1. am-InGaZnO4, O atom (bonded to 3 In; 3.11 Å from the defect) (the higher in coupling of 2 such) at an O vacancy holding one H (charge -1; as H on metal; the missing O was bonded to 1 In, 1 Ga and 1 Zn; nearest metals In at 1.5 Å, Ga at 1.6 Å, Ga at 2.6 Å, Ga at 3.5 Å and Ga at 3.6 Å): HSE06 on r2SCAN geometries (remark: such values missed their lab check; a learned potential made the glass; the structure isn't a minimum in HSE06; metals trap two of the electrons, and in HSE06 such forms are almost never as stable as charge +1) quadrupole coupling C_Q of ¹⁷O 5.36 MHz
2. amorphous In-Ga mixed oxide with a molar In-to-Ga ratio of 1:1, O atom (bonded to 2 In and 1 Ga at 1.88 to 2.16 Å), defect-free, quenched sample 2: HSE06 on r2SCAN geometries (remark: such values missed their lab check; a learned potential made the glass) quadrupole coupling C_Q of ¹⁷O 4.18 MHz
3. amorphous In-Ga-Zn-O (In:Ga:Zn = 2:3:1), O atom (bonded to 1 In, 1 Ga and 2 Zn; 3.75 Å from the defect) at an O vacancy (charge +2; the missing O was bonded to 1 In, 2 Ga and 1 Zn; nearest metals Ga at 1.9 Å, Ga at 2.2 Å, Zn at 2.3 Å, In at 2.7 Å and Ga at 3.0 Å): HSE06 on r2SCAN geometries (remark: such values missed their lab check; a learned potential made the glass; the sign means little, as η is near 1) quadrupole coupling C_Q of ¹⁷O -2.77 MHz
4. amorphous In-Ga-Zn-O (In:Ga:Zn = 1:2:1), O atom (bonded to 2 In and 1 Ga at 1.91 to 2.10 Å), defect-free, quenched sample 2: LAK on r2SCAN geometries (remark: such values missed their lab check; a learned potential made the glass) quadrupole coupling C_Q of ¹⁷O 4.63 MHz
5. amorphous Ga-Zn mixed oxide with a molar Ga-to-Zn ratio of 1:2, O atom (bonded to 1 Ga and 2 Zn; 3.03 Å from the defect) at an O vacancy (charge 0; the missing O was bonded to 2 Ga and 2 Zn; nearest metals Ga at 1.6 Å, Ga at 1.7 Å, Zn at 2.6 Å, Zn at 2.8 Å and Zn at 3.3 Å): HSE06 on r2SCAN geometries (remark: such values missed their lab check; a learned potential made the glass; includes a lasting rearrangement of the glass) quadrupole coupling C_Q of ¹⁷O 4.72 MHz
6. amorphous In-Ga mixed oxide with a molar In-to-Ga ratio of 3:1, O atom (bonded to 4 In; 3.18 Å from the defect) at interstitial H (charge +1; as a hydroxyl; nearest metals In at 2.5 Å, In at 2.6 Å, In at 2.8 Å, In at 2.9 Å and In at 2.9 Å): HSE06 on r2SCAN geometries (remark: such values missed their lab check; a learned potential made the glass) quadrupole coupling C_Q of ¹⁷O -2.71 MHz
7. amorphous In-Ga-Zn-O (In:Ga:Zn = 2:1:2), O atom (bonded to 4 In; 3.81 Å from the defect) at an O vacancy (charge 0; the missing O was bonded to 1 In, 1 Ga and 1 Zn; nearest metals Zn at 1.7 Å, In at 1.8 Å, Ga at 2.4 Å, Zn at 2.9 Å and In at 3.2 Å): HSE06 on r2SCAN geometries (remark: such values missed their lab check; a learned potential made the glass) quadrupole coupling C_Q of ¹⁷O -3.22 MHz
8. amorphous In-Ga-Zn-O (In:Ga:Zn = 2:2:1), O atom (bonded to 1 In and 2 Ga; 2.03 Å from the defect) at interstitial H (charge -1; as a hydroxyl; nearest metals Ga at 2.3 Å, In at 2.7 Å, Ga at 2.9 Å, In at 2.9 Å and Ga at 2.9 Å): LAK on r2SCAN geometries (remark: such values missed their lab check; a learned potential made the glass; metals trap two of the electrons, and in HSE06 such forms are almost never as stable as charge +1) quadrupole coupling C_Q of ¹⁷O -3.06 MHz
9. amorphous In-Ga-Zn oxide (In:Ga:Zn = 3:1:2), O atom (neighbours Zn at 1.95 Å (which has 4 O), Zn at 2.15 Å (4 O), In at 2.15 Å (5 O), In at 2.26 Å (5 O); 2.6 Å from the defect) at an O vacancy holding one H (charge +1; as H on metal; the missing O was bonded to 1 In and 3 Zn; nearest metals Zn at 2.0 Å, In at 2.1 Å, Zn at 2.4 Å, Zn at 2.5 Å and Zn at 3.4 Å): LAK on r2SCAN geometries (remark: such values missed their lab check; a learned potential made the glass) quadrupole coupling C_Q of ¹⁷O 2.62 MHz, field-gradient asymmetry η 0.77
10. am-In2O3, O atom (bonded to 4 In at 2.11 to 2.37 Å), defect-free, quenched sample 2: r2SCAN meta-GGA (remark: such values missed their lab check; a learned potential made the glass) quadrupole coupling C_Q of ¹⁷O 1.83 MHz, field-gradient asymmetry η 0.84
11. amorphous In-Ga-Zn oxide (In:Ga:Zn = 1:1:2), O atom (bonded to 1 In, 1 Ga and 2 Zn; 3.36 Å from the defect) at interstitial H (charge -1; as H on metal; nearest metals Zn at 1.7 Å, Ga at 1.7 Å, Zn at 2.9 Å, Zn at 3.0 Å and In at 3.3 Å): r2SCAN meta-GGA (remark: such values missed their lab check; a learned potential made the glass; usually not the lowest form at this charge; includes a lasting rearrangement of the glass) quadrupole coupling C_Q of ¹⁷O 4.35 MHz, field-gradient asymmetry η 0.64
12. amorphous In-Ga oxide (In:Ga = 1:2), O atom (bonded to 3 Ga; 3.01 Å from the defect) at an O vacancy holding two H (charge +2; as one H on metal and a hydroxyl; the missing O was bonded to 4 Ga; nearest metals Ga at 1.8 Å, Ga at 2.0 Å, Ga at 2.2 Å, Ga at 2.2 Å and Ga at 3.3 Å): HSE06 on r2SCAN geometries (remark: such values missed their lab check; a learned potential made the glass) quadrupole coupling C_Q of ¹⁷O -6.17 MHz
13. amorphous In-Ga-Zn-O (In:Ga:Zn = 5:1:6), O atom (bonded to 2 In and 2 Zn; 3.45 Å from the defect) at interstitial H (charge +1; as a hydroxyl; nearest metals In at 2.5 Å, In at 2.7 Å, In at 2.7 Å, Zn at 2.8 Å and Zn at 3.0 Å): r2SCAN meta-GGA (remark: such values missed their lab check; a learned potential made the glass) quadrupole coupling C_Q of ¹⁷O 1.89 MHz, field-gradient asymmetry η 0.12
14. amorphous In-Ga mixed oxide with a molar In-to-Ga ratio of 1:5, O atom (bonded to 1 In and 2 Ga at 1.82 to 2.20 Å), defect-free, quenched sample 1: HSE06 on r2SCAN geometries (remark: such values missed their lab check; a learned potential made the glass) quadrupole coupling C_Q of ¹⁷O 4.15 MHz
15. amorphous In-Ga-Zn-O (In:Ga:Zn = 1:1:4), O atom (bonded to 1 In, 1 Ga and 1 Zn; 3.83 Å from the defect) at interstitial H (charge -1; as a hydroxyl; nearest metals Zn at 2.5 Å, Zn at 2.6 Å, In at 2.7 Å, In at 2.8 Å and Zn at 2.9 Å): HSE06 on r2SCAN geometries (remark: such values missed their lab check; a learned potential made the glass; it may ionize in a larger cell; metals trap two of the electrons, and in HSE06 such forms are almost never as stable as charge +1) quadrupole coupling C_Q of ¹⁷O -3.18 MHz
16. amorphous In-Ga-Zn oxide (In:Ga:Zn = 1:3:2), O atom (bonded to 3 Ga; 3.62 Å from the defect) at interstitial H (charge +1; as a hydroxyl; nearest metals Ga at 2.3 Å, Zn at 2.4 Å, Zn at 2.7 Å, Zn at 2.7 Å and Ga at 3.2 Å): LAK on r2SCAN geometries (remark: such values missed their lab check; a learned potential made the glass; the sign means little, as η is near 1) quadrupole coupling C_Q of ¹⁷O -3.37 MHz